dielectric-dependent range-separated hybrid r²SCAN run on chromium adatom on a free-standing trigonal-prismatic (2H) MoSe2 monolayer (remark: such values missed their lab check) finished: charge-state transition level (+1/0) referenced to the VBM = 1.33 eV, charge-state transition level (+1/0) under the CBM = 1.10 eV, CTL (+1/0) w.r.t. vacuum = -4.65 eV
LAK on r²SCAN geometries run on amorphous InGaZnO4, O atom (bonded to 1 In and 2 Ga; 3.02 Å from the defect) (the lower in coupling of 2 such) at interstitial H (charge +1; as a hydroxyl; nearest metals Ga at 2.5 Å, Ga at 2.6 Å, In at 2.6 Å, Ga at 2.9 Å and Zn at 3.1 Å) (remark: such values missed their lab check; a learned potential made the glass; the sign means little, as η is near 1) finished: nuclear quadrupole coupling constant C_Q of ¹⁷O = -4.22 MHz
RPBE run on Ru monomer on Co(0001) with a quarter of the first-layer atoms replaced by Ga (remark: the same calculation in r2SCAN+rVV10 missed its lab check on metal adatoms; the added element's arrangement is assumed) finished: adsorption energy referenced to the isolated gas-phase atom (negative if bound) = -4.039 eV
r²SCAN-D4//ωB97X-D3(BJ) run on gaseous WSF2⁻, doublet, anion of: difluorosulfidotungsten finished: ΔEel(doublet → quartet) = 0.24 eV
r²SCAN run on amorphous In-Ga-Zn oxide (In:Ga:Zn = 3:1:1), In atom (bonded to 5 O at 2.07 to 2.32 Å), defect-free, quenched sample 2 (remark: such values missed their lab check, which had only other elements; a learned potential made the glass) finished: C_Q (e²qQ/h) of ¹¹⁵In = 199 MHz, electric field gradient asymmetry parameter = 0.78
RPBE on rescaled rev-vdW-DF2 geometries run on single S dopant replacing a host atom 1.8 Å under the Cu(100) surface (remark: the same calculation in rev-vdW-DF2 missed its lab check on pure metals; metastable, as the impurity lies over 1 eV lower away from the site) finished: S_Cu defect formation energy with chemical potentials from gas-phase H2S minus H2 for S and the elemental solid for Cu = 1.11 eV, ΔE_seg (this site minus the equivalent site at 5.4 Å depth) = 0.05 eV
r²SCAN run on amorphous InZnO_x (In/Zn = 2/1), In atom (with a share of the trapped electrons; neighbours O at 2.20, 2.21, 2.26 and 2.32 Å; nearest metal In at 3.08 Å; 5.86 Å from the defect) at interstitial H (charge -1; as a hydroxyl; nearest metals Zn at 2.6 Å, In at 2.7 Å, In at 2.8 Å, Zn at 2.9 Å and In at 3.1 Å) (remark: a learned potential made the glass; it may ionize in a larger cell; metals trap two of the electrons, and in HSE06 such forms are almost never as stable as charge +1) finished: s-electron gain inside the atomic sphere vs. the same atom with no defect = 0.13
r²SCAN+rVV10//rev-vdW-DF2 run on Ru(CH3C(O)CC(CH3)O)(acac)2 adsorbed on Ru/Si-terminated CsCl-type RuSi(110), acac: acetylacetonate (remark: the same calculation in rev-vdW-DF2 missed its lab check) finished: E_form using solid Ru and CH4, H2O and H2 gases as references = 16.52 eV
r²SCAN+rVV10 run on Os(0001) substrate with a pseudomorphic Ta coating, 3 atomic layers thick finished: workfunction = 5.48 eV, shortest interfacial bond length to substrate Os = 2.85 angstrom, mean Bader charge per first-layer atom = 0.38 e, absolute Hirshfeld spin moment per atom of the top layer = 0.00 Bohr magnetons, Ed − EF of the surface layer = 1.05 eV
ωB97M-V//ωB97X-D3(BJ) run on the gas-phase abstraction Ru(cymene)(tmm) + H → Ru(cyclo[C(CH(CH2)(CH3))CHCHC(CH3)CHCH])(tmm) + H2, cymene: p-cymene, tmm: trimethylenemethane (remark: this method missed its lab check on activation energies) finished: activation enthalpy ΔH‡ at 298 K for the doublet pathway from isolated reactants = 38.6 kJ/mol
r²SCAN-D4//ωB97X-D3(BJ) run on the gas-phase dissociative electron attachment e⁻ + Ir(acac)(CO)2 → Ir(acac)(CO)⁻ + CO, acac: acetylacetonato (remark: not checked against measurements) finished: Eth (thermochemical, 0 K) = 1.54 eV
r²SCAN ΔSCF on r²SCAN+rVV10 geometries run on Ir(111) (clean surface), Cl atom (bonded to Si) of intact adsorbed SiCl4, θ = 0.98 nm⁻² (remark: not checked against measurements; at best metastable, as a reacted form is lower; a charge-transfer final state, so the main line may lie higher) finished: chemical shift of the chlorine 2p3/2 binding energy relative to chlorine bonded to silicon in SiCl4 vapour, corrected by adding the work function of the adsorbate-free surface = -2.38 eV, final-state effect on the Cl 2p3/2 core-electron binding energy shift from Cl bonded to Si in gaseous SiCl4, with energy scales aligned by adding the adsorbate-free surface's work function = -2.26 eV
r²SCAN on r²SCAN+rVV10 geometries run on pristine RuAl(110), surface Ru atom (bonded to 6 Al and 4 Ru, and to Cl of the adsorbate; level with the adsorbate-free surface's top heavy atom; one of 4 alike) beside reacted PCl3 (split into P (on Al and Ru) and 3 × Cl (on Al and Ru)), θ = 1.00 nm⁻² (remark: other products may be lower) finished: Bader effective charge of ruthenium in the ground state = -1.52 e, q_Bader(Ru) with the core hole (hole charge included) = -1.39 e, range of initial-state Ru 3d5/2 core-level shifts among like atoms (max − min) = 0.21 eV
transition-state theory on r²SCAN+rVV10 run on bare Mo(110), reaction AlEt3 → AlEt2* + Et* (AlEt3 = triethylaluminium) at a full inhibitor layer of aniline (bound by aniline → C6H6N* + ½ H2; 2.6 per nm²), 1.54 nm² cell, gas at 10 Pa (remark: not checked against measurements; an upper limit; from a constrained structure, not a true saddle; the inhibitors move aside, over an unknown barrier; the true top may be higher; with estimated vibrations) finished: log₁₀ of the Arrhenius prefactor for the surface reaction starting from the adsorbed state, in s⁻¹, at 250 °C = 13.0, log10 of the rate constant from the adsorbed state in s⁻¹ at 250 °C = -15.4
HSE06-D3(BJ)//r²SCAN+rVV10 run on fluorinated α-Al2O3(0001), with 10.2 F per nm², reaction Al* + 3 F* + SiBr4(g) → Al vacancy + AlF2Br(g) + SiFBr3(g) at a top Al atom (originally bonded to 3 F and 3 O), in a rebuilt form of the surface, 1.37 nm² cell (remark: r2SCAN+rVV10 missed its lab check on which materials etch; the starting site has a lower form; the surface has many rebuilt forms, and lower ones may exist) finished: ΔE_rxn per atom removed (overall reaction) = 4.27 eV
optB88-vdW//rev-vdW-DF2 run on SiCl2N(C(CH3)(NCH3))(CH3)* → SiClN(C(CH3)(NCH3))(CH3)* + Cl* on the Ni/Si-terminated NiSi(111) surface (remark: the same calculation in rev-vdW-DF2 missed its lab check) finished: activation energy from the adsorbed reactant = 0.50 eV
ωB97M-V/C-PCM//B3LYP-D4 run on attack of HF(aq) that breaks the Si–N bond of Si(NH2)2F-NHSiH3 (a cluster representing silicon nitride), 1 M etchant, 4 more waters treated explicitly, associative channel (remark: this method missed its lab check; the change with temperature is unreliable; probably overstates the barrier, as another protonated group would leave first; ωB97M-V's Si-N barriers are far below those from measured etch rates) finished: log10 of the pseudo-first-order Eyring rate constant per bond in s⁻¹ at 80 °C and 1 mol/L etchant = 3.4
optB86b-vdW on r²SCAN geometries run on TiRu in Pm-3m, vacancy-mediated migration of tungsten, Ru-site substitutional–vacancy pair, vacancy also on the Ru site (remark: the same calculation in r2SCAN missed its lab check; an upper bound) finished: activation energy for diffusion with a frozen-in vacancy concentration = 4.19 eV
r²SCAN run on polar orthorhombic (Pca21) Hf0.5Zr0.5O2 with Ti on 6.25% of the cation sites, (111) film at +2% biaxial strain, one quasi-random Hf15Zr15Ti2O64 cell, uniform polarization reversal through the tetragonal structure (remark: not checked against measurements) finished: ferroelectric switching barrier = 41.4 meV per formula unit, energy offset of the reversed-polarization state from the starting state, without dopant migration = 6.6 meV per formula unit, ½ΔP on switching, c-axis component = 42.5 μC cm⁻²
B2GP-PLYP-D3(BJ)//ωB97X-D3(BJ) run on the gas-phase dissociative ionization e⁻ + Sc(SiH3)Cl2 → ScCl2 + SiH3⁺ + 2 e⁻ (remark: not checked against measurements) finished: Eth (thermochemical, 0 K) = 10.54 eV
RPBE//rev-vdW-DF2 run on reaction Rh(Me-amd)(CO)* → Rh(CO)* + Me-amd* on Rh(111), Me-amd: N,N'-dimethylacetamidinate finished: activation energy from the adsorbed reactant = 0.52 eV
r²SCAN on r²SCAN+rVV10 geometries run on vacuum-separated ZrO2 (100) slab containing 2 cation planes and constructed from the antipolar orthorhombic structure (space group Pbca), indices based on a 10.1 × 5.3 × 5.1 Å unit cell, bare surfaces (remark: not checked against measurements) finished: E_surf (mean of both faces) = 1.73 J m⁻², E − E(bulk monoclinic P21/c) = 1481.2 meV per cation, energy of the parent bulk crystal relative to the bulk monoclinic (P21/c) phase = 39.8 meV per cation, absolute vacuum-level difference between the two surfaces = 0.00 eV
harmonic transition-state theory on rev-vdW-DF2 run on hydrogen loss from adsorbed SiH2F2 (SiH2F2* → SiHF2* + H*) on the Si/Ti-terminated C54-TiSi2(131) slab with bulk axes a < b < c (remark: this method missed its lab check on barriers) finished: log10 k_fwd (s⁻¹) at 200 °C = 13.0, log10 k_fwd (s⁻¹) at 300 °C = 13.1, log10 k_fwd (s⁻¹) at 400 °C = 13.1, log₁₀(k_−1/s⁻¹), reverse step, per site with θ = 1 for each reacting adsorbate, T = 300 °C = 8.8, log10 of the reactive sticking coefficient at 300 °C = 0.0
LAK on r²SCAN geometries run on amorphous 1:3:2 indium-gallium-zinc oxide, O atom (bonded to 1 Ga and 3 Zn; 3.01 Å from the defect) at an O vacancy holding one H (charge -1; as H on metal; the missing O was bonded to 1 In, 1 Ga and 1 Zn; nearest metals Zn at 1.5 Å, Ga at 1.6 Å, In at 2.4 Å, Ga at 3.1 Å and Zn at 3.3 Å) (remark: such values missed their lab check; a learned potential made the glass; the structure isn't a minimum in HSE06; metals trap two of the electrons, and in HSE06 such forms are almost never as stable as charge +1) finished: nuclear quadrupole coupling constant C_Q of ¹⁷O = -3.35 MHz